HSE06 on r2SCAN geometries gives an O atom (neighbours Zn at 1.89 Å (which has 4 O), Zn at 1.94 Å (3 O), In at 2.05 Å (4 O), Zn at 2.33 Å (5 O); 3.89 Å from the defect) at an O vacancy holding one H (charge -1; as H on metal; the missing O was bonded to 1 In and 3 Zn; nearest metals In at 1.4 Å, Zn at 2.2 Å, Zn at 2.4 Å, Zn at 3.0 Å and In at 3.2 Å) in amorphous InGaZnO₄ (remark: such values missed their lab check; a learned potential made the glass; metals trap two of the electrons, and in HSE06 such forms are almost never as stable as charge +1; includes a lasting rearrangement of the glass) a quadrupole coupling C_Q of ¹⁷O of 4.19 MHz and a field-gradient asymmetry η of 0.86.